{"formula": "(01-12) surface of α-AlF3 at its pentacoordinate site", "case": "reaction Al* + 3 F* + H2(g) → Al vacancy + AlHF2(g) + HF(g) at a top Al atom (originally bonded to 5 F), in-plane supercell area: 1.92 nm2", "xc": "r²SCAN+rVV10", "remark": "this method missed its lab check on which materials etch", "overall energy of reaction per atom etched [eV]": 7.32}
{"formula": "m-HfO2(-111) chlorinated to 9.2 Cl per nm²", "case": "reaction Hf* + 4 Cl* + 2 THF(g) → Hf vacancy + HfCl4(THF)2(g) at a top Hf atom (originally bonded to 4 O and 3 Cl), in-plane supercell area: 1.31 nm2", "xc": "r²SCAN+rVV10", "remark": "not checked against measurements; includes the strain of a crowded layer; may include a rearrangement of the surface", "overall energy of reaction per atom etched [eV]": -0.43}
{"formula": "ZrF4(s)", "sg": "C2/c", "case": "etch reaction ZrF4(s) + 2 HCOOH(g) → ZrF2(HCOO)2(g) + 2 HF(g)", "xc": "rev-vdW-DF2//r²SCAN+rVV10", "remark": "only r2SCAN+rVV10 has a lab check's verdict", "overall energy of reaction per atom etched [eV]": 2.42}
{"formula": "bulk Al2O3", "sg": "R-3c", "case": "etch reaction 1/2 Al2O3(s) + 3 HCl(g) + 2 pyridine(g) → AlCl3(py)2(g) + 1.5 H2O(g) (py = pyridine)", "xc": "rev-vdW-DF2//r²SCAN+rVV10", "remark": "only r2SCAN+rVV10 has a lab check's verdict", "overall energy of reaction per atom etched [eV]": -0.99}